First-principles data

K2CP2 (C2/m) by hybrid DFT (HSE06) -> atomic volume 29.7 Å³ per atom